Computed values

reaction 10/3 IrAl(s) + Ir(Me-amd)(CO)2(g) → 2/3 Al2O3(s) + 2 AlN(s) + 13/3 Ir(s) + 15/4 C(s) + 9/4 CH4(g), Me-amd: N,N'-dimethylacetamidinate; rev-vdW-DF2 (remark: this method missed its lab check, putting depositions too far uphill); electronic reaction energy -9.59 eV; reaction free energy with each gas at 1 bar (200 °C) -9.57 eV; reaction free energy with each gas at 1 bar (300 °C) -9.53 eV; reaction free energy with each gas at 1 bar (400 °C) -9.49 eV
3C-SiC (space group F-43m) with 1.56% of the C atoms replaced by Bi (7.6×10²⁰ cm⁻³), periodic dopants in charge state q = 0, undoped lattice parameters from r2SCAN, w/o SOC; r2SCAN (remark: not checked against measurements; the valence band edge is ill-defined); calculated mean energy of the impurity band in the gap (above the valence band edge) 0.38 eV; calculated bottom of the impurity band in the gap (above the valence band edge) 0.19 eV; calculated top of the impurity band in the gap (above the valence band edge) 0.55 eV; filling of the impurity band in the gap 100 %; share on Bi of the impurity band in the gap 26 %; share on Bi's neighbors of the impurity band in the gap 13 %
Si(100)-(2×1):H with one H per dimer atom, reaction SiH3(NSi2H6) → SiH3* + NSi2H6* (opening one of the surface's Si-Si bonds), at a gas pressure of 10 Pa, in a 1.18 nm² simulation cell; transition-state theory on HSE06-D3(BJ)//r2SCAN+rVV10 (remark: r2SCAN+rVV10 missed its lab check on sticking probabilities; with estimated vibrations); log10 of the rate constant of the reaction from the adsorbed state in s⁻¹ (250 °C) -5.6
a 4-atom Cu cluster on Ir(111), unreacted with the surface; r2SCAN+rVV10 (remark: this method missed its lab check); energy of the heaped or upright form less the flat-lying form 0.87 eV
SiOH/Ru(101̄1); rev-vdW-DF2; net Bader charge on the adsorbate 0.39 e; work function change on adsorption (one adsorbate per 0.93 nm²) -0.13 eV; highest harmonic wavenumber of the adsorbate 3705 cm-1
3C-GaP, Cu_Ga; DD-RSH-CAM (remark: may be too deep; this method missed its lab check on levels); zero phonon line (hole capture at charge -2) 1.26 eV; relaxation energy (hole capture at charge -2) 0.22 eV; mean phonon energy (hole capture at charge -2) 32 meV; lower bound on the Huang Rhys factor (hole capture at charge -2) 7.1; classical barrier to nonradiative capture (hole capture at charge -2) 1.20 eV; emission peak if radiative (hole capture at charge -2) 1.03 eV
CO/C49-TiSi₂(021) (Si-terminated, a < c < b); rev-vdW-DF2; zero-point energy change on adsorption 0.07 eV; net Bader charge on the adsorbate -0.38 e; work function change on adsorption (one adsorbate per 1.36 nm²) 0.09 eV; highest harmonic wavenumber of the adsorbate 1936 cm-1
polar Pca2₁ phase of ZrO₂ with 3.12 cat.% Mg and compensating vacancies on 1.56% of O sites, uniform switching with polar-spacer interchange, (001) film, ε_biax = +2%, one quasirandom Zr₃₁MgO₆₃ cell; HSE06 on r2SCAN+rVV10 geometries; calculated band gap (at the transition state) 5.17 eV
gas-phase reaction InH2I → InH2 + I; CCSD(T)//PBE0-D3(BJ) (remark: not checked against measurements); bond dissociation enthalpy at 298 K 298.1 kJ/mol
zinc-blende AlAs (space group F-43m), S on As's site, charge +1, no free-carrier scattering, 1e20 defects/cm³; r2SCAN + T-matrix and Boltzmann transport (remark: this method missed its lab check on dopants that give free carriers; the defect's scattering is probably a little low); lattice thermal conductivity at 300 K (free paths limited by boundaries to 20 nm) 7.95 W/(m K); lattice thermal conductivity at 300 K (free paths limited by boundaries to 100 nm) 19.3 W/(m K); lattice thermal conductivity at 300 K (free paths limited by boundaries to 1000 nm) 41.4 W/(m K)
rhombohedral ZnInGaO₄ (space group R3m), Zr_In, orientationally averaged, ordered configuration, +1 charge state, without scattering by free carriers; HSE06 (partly with r2SCAN force constants) + T-matrix and Boltzmann transport (remark: the same calculation in r2SCAN missed its lab check on dopants that give free carriers; the defect's scattering is probably a little low; the change in the bonds probably reaches beyond the atoms calculated; the real, disordered material conducts heat much less well); lattice thermal conductivity at 300 K (1e17 defects/cm³) 25.4 W/(m K); lattice thermal conductivity at 300 K (1e18 defects/cm³) 25.4 W/(m K); lattice thermal conductivity at 300 K (1e19 defects/cm³) 25.1 W/(m K); lattice thermal conductivity at 300 K (1e20 defects/cm³) 23.5 W/(m K); lattice thermal conductivity at 300 K (1e21 defects/cm³) 17.4 W/(m K)
orthorhombic YSi (space group Cmcm), Si substituting for Y in an off-center position; PBEsol + defect scattering theory (remark: not checked against measurements); residual resistivity in the dilute limit (averaged over directions) 46.8 μΩ cm per at.%
rutile-phase TiO₂ containing 2 Al in place of Ti and 1 vacant O site per 16 formula units, lowest arrangement found, (001) film clamped to the lattice of RuO2, space group Fmm2, the ideal rutile cell's axes a ≤ b; PBEsol on r2SCAN+rVV10 geometries (remark: this method missed its lab check; the rutile cell can't hold a distortion that may lower it); optical permittivity along a 6.40; optical permittivity along b 6.40; optical permittivity along c 7.66
a-SiO₂ (4.1 OH/nm²), reaction O-H* + Ru(tmm)(CO)3 → O-Ru(CO)3(tmm·H)* (Ru(tmm)(CO)3 = tricarbonyl(trimethylenemethane)ruthenium) at a full inhibitor layer of trimethoxy(phenyl)silane (bound by SiPh(OMe)3 + H* → SiC8H11O2* + CH4O; 2.1 per nm²), less one molecule per cell,, at a gas pressure of 10 Pa, in a 1.45 nm² simulation cell; transition-state theory on r2SCAN+rVV10 (remark: not checked against measurements; from a constrained structure, not a true saddle; one patch of a glass that a learned potential made; the reference layer relaxed to a lower form; the slab has a lower form; with estimated vibrations); Arrhenius activation energy of the reaction from the adsorbed state (250 °C) 1.55 eV; log10 of the prefactor of the reaction from the adsorbed state in s⁻¹ (250 °C) 11.9; log10 of the rate constant of the reaction from the adsorbed state in s⁻¹ (250 °C) -3.0; log10 of the reverse rate constant in s⁻¹ (250 °C) -0.6; log10 of the forward rate per site in s⁻¹, ignoring the reverse reaction (250 °C) -9.9
diffusion of the pair of substitutional S and a vacancy on Ni sites along the Σ3 (111)[1-10] symmetric tilt grain boundary in CsCl-type NiAl; r2SCAN (remark: not checked against measurements; a lower path may exist); migration barrier (along [1-10]) 2.06 eV; migration barrier (along [11-2]) 2.06 eV; migration barrier in the easiest direction minus the bulk's -0.82 eV; migration barrier in the easiest direction minus the bulk's, plus the segregation energy -2.60 eV
Al₀.₂₅Ga₀.₇₅N with Si₃N₄ films on its polar faces, Si atom (bonded to 4 N at 1.65 to 1.77 Å; 3.1 Å from the defect's centre; 2.8 Å into the amorphous Si3N4 from the interface at the metal face (0001) of Al0.25Ga0.75N) at interstitial H (charge +1; 1.5 Å into the amorphous Si3N4 from the interface at the metal face (0001) of Al0.25Ga0.75N) in a stack; r2SCAN ΔSCF on HSE06 geometries (remark: atoms' shifts narrowly missed their lab check; one small model of the interface; the frozen core made Si's shifts 12% too large in test molecules); core-level Si 2p binding-energy shift (relative to the mean line inside the amorphous Si3N4 without the defect) -0.34 eV
STHs (O-O peroxide defect, q = +2) in a-In-Ga-O (In/Ga = 3/1), average over VBM sites, EF at the CBM, referenced to the pristine film; DD-PBE0 (remark: a learned potential made the glass; not checked against measurements, and a related check on crystals missed); formation energy (charge +2) 2.97 eV
interstitial O in amorphous In-Ga-Zn oxide (In:Ga:Zn = 5:1:6), at a site where it rests at charge 0 as a peroxide ion, with O bonded to In at 2.20 Å, In at 2.28 Å, In at 2.55 Å, and O bonded to In at 2.23 Å, In at 2.28 Å, Zn at 2.40 Å; HISS (remark: a learned potential made the glass; not checked against measurements, and a related check on crystals missed; a single hole may be bound too weakly; one site in one model; includes a lasting rearrangement of the glass); transition level below conduction band (-1/-2) 2.11 eV; transition level above valence band (-1/-2) 0.99 eV
orthorhombic V₃PN (space group Cmcm), orientation-averaged, single crystal, diffuse surface scattering (p = 0); RPBE + a Boltzmann size-effect model (remark: not checked against measurements; its bulk resistivity comes from a calculation that missed its lab check; the phonons aren't converged; the mean free path is too short for Boltzmann transport to be reliable); square-wire resistivity at 295 K (5 nm wide) 122 μΩ cm; square-wire resistivity at 295 K (10 nm wide) 110 μΩ cm; square-wire resistivity at 295 K (20 nm wide) 105 μΩ cm; square-wire resistivity at 295 K (50 nm wide) 102 μΩ cm
clean Ge(001)-2x1, reaction Si2H6(g) → Si2H5* + H* (dissociative adsorption) at the two atoms of one dimer (bare Ge and bare Ge), cell cross-section 2.56 nm² parallel to the surface; HSE06-D3(BJ)//r2SCAN+rVV10 (remark: not checked against measurements); adsorption energy before reaction (negative if bound) -0.75 eV; reaction energy (from the separated reactants to the product) -1.95 eV
a vacancy of O at the 180° domain wall on (110) in polar orthorhombic (Pca21) Hf0.5Zr0.5O2, with the tetragonal pattern reversed and the polar layers in register, cations ordered in planes that alternate along c, charge 0, defect at (0.25, 0.25, 0.25) of the non-polar parent's cell, 4-fold O site, one defect per 74 Å² of wall, wall moving with oxygen crossing the cation plane; r2SCAN on r2SCAN+rVV10 geometries (remark: not checked against measurements; depends on the cell's width); barrier for the wall to step through the defect (easier direction) 0.223 eV; barrier for the wall to step through the defect (harder direction) 0.273 eV; highest overall climb for the wall to pass the defect (easier direction) 0.299 eV; highest overall climb for the wall to pass the defect (harder direction) 0.327 eV; barrier for the same area of wall without the defect 0.262 eV
beta-Ga₂O₃, Cr_Ga, ground-state configuration in each charge state; HSE06 (remark: the supercell may bias an open shell's anisotropy; not checked against measurements); lowest principal value of the elastic dipole (positive if it expands the crystal) (charge +1, Fermi level at the valence band top) -3.4 eV; middle principal value of the elastic dipole (positive if it expands the crystal) (charge +1, Fermi level at the valence band top) -2.5 eV; highest principal value of the elastic dipole (positive if it expands the crystal) (charge +1, Fermi level at the valence band top) -1.8 eV
clean m-HfO₂(1̄11), one impact of a neutral 50 eV Ar atom, incident along the normal, aimed at a point 0.1 Å from the highest Hf atom, on a line that passes 1.69 Å from O at the top and 0.10 Å from Hf 0.9 Å below the top, slab at 0 K, depths below the host's highest atom, negative above it; r2SCAN molecular dynamics (remark: the pseudopotentials make the closest collision's repulsion too high; one trajectory, not a mean); kinetic energy of the projectile (at 26.8 fs) 11.96 eV; kinetic energy of the projectile (at 33.8 fs) 21.20 eV; kinetic energy of the projectile (at 40.2 fs) 21.69 eV; kinetic energy of the projectile (at 46.5 fs) 21.77 eV
conversion of adsorbed Rh(C₂H₅)F₅ and adsorbed hydrogen into adsorbed RhF₅ and adsorbed C₂H₆ on Al/Rh-terminated RhAl(110); harmonic transition-state theory on r2SCAN+rVV10//rev-vdW-DF2 (remark: the same calculation in rev-vdW-DF2 missed its lab check on barriers; the program warned about an electronic state; only an estimate, as no saddle converged; a reactant or product has no intact minimum); log10 of the backward rate constant in s⁻¹ (300 °C, per site at unit coverages) -14.3
tetragonal MoSi₂ (space group I4/mmm), free-standing (110) nanofilm (thickness 0.68 nm), thickness of 3 atomic planes; r2SCAN; density of states at the Fermi level 0.442 states/(eV atom)
HfSiO4 (space group I41/amd), interstitial H, in the lowest form on its migration path; HSE06 (remark: not checked against measurements); relaxation volume (charge -1, Fermi level at the valence band top) 2.8 Å³; relaxation volume (charge -1, Fermi level at the conduction band bottom) -1.1 Å³
disordered RuO₂ on Ru(0001) with an OH density of 3.8 nm⁻² (ruthenium native-oxide model), MoCl5 adsorbed on a full inhibitor layer of acetic acid (bound by AcOH + OH* → C2H3O2* + H2O; 3.8 per nm²), cell footprint 1.57 nm²; transition-state theory on r2SCAN+rVV10 (remark: not checked against measurements; its electronic state is in doubt; one patch of a glass that a learned potential made; with estimated vibrations); Arrhenius activation energy of molecular desorption (400 °C) 1.46 eV; log10 of the prefactor of molecular desorption in s⁻¹ (400 °C) 19.0; log10 of the rate constant of molecular desorption in s⁻¹ (250 °C) 4.9; log10 of the rate constant of molecular desorption in s⁻¹ (400 °C) 8.1; log10 of the rate constant of molecular desorption in s⁻¹ (550 °C) 10.0
(NH₂)_Se in free-standing monolayer 2H-WSe₂; r2SCAN+rVV10 (remark: such values missed their lab check); transition level above valence band (+1/0) 1.05 eV; transition level below conduction band (+1/0) 0.66 eV; transition level relative to the vacuum level (+1/0) -4.30 eV; transition level above valence band (0/-1) 1.90 eV; transition level below conduction band (0/-1) -0.20 eV; transition level relative to the vacuum level (0/-1) -3.44 eV
technetium–antimony neutral-atom pair in isolation, lowest-energy spin-unrestricted solution found; scalar-relativistic LDA (remark: unlike r2SCAN's); net number of unpaired spins (1.1 Å apart) 0.00; net number of unpaired spins (1.2 Å apart) 0.00; net number of unpaired spins (2.2 Å apart) 2
bare Co(0001), reaction [C6H5N]H* + Hf(NMe2)4 → [C6H5N]Hf(NMe2)3* + HNMe2 (Hf(NMe2)4 = tetrakis(dimethylamido)hafnium) at a full inhibitor layer of aniline (bound by aniline → C6H6N* + ½ H2; 2.0 per nm²), 1.47 nm² cell; rev-vdW-DF2//r2SCAN+rVV10 (remark: not checked against measurements; the separated products may be too high); reaction energy (from the separated reactants to the separated products) -0.70 eV
orthorhombic Rb₅Cd₂Tl₁₁ (space group Amm2), DFT-r2SCAN optimised structure, a0 < c0 < b0; LAK + Boltzmann transport with a constant mean free path (remark: not checked against measurements); transverse orbital magnetoresistance Δρ/ρ (averaged over three axes, with field times mean free path at 100 T nm) 5.4 %; transverse orbital magnetoresistance Δρ/ρ (averaged over three axes, with field times mean free path at 1000 T nm) 130 %; longitudinal orbital magnetoresistance Δρ/ρ (averaged over three axes, with field times mean free path at 100 T nm) 3.8 %; longitudinal orbital magnetoresistance Δρ/ρ (averaged over three axes, with field times mean free path at 1000 T nm) 36 %
superlattice of alternating rutile TiO₂ and HfO₂ layers in the (001) orientation, cation planes per layer: 3/3, stress: 0, space group: Pm; HSE06 on r2SCAN+rVV10 geometries (remark: not checked against measurements; functionals give different space groups); calculated band gap 3.88 eV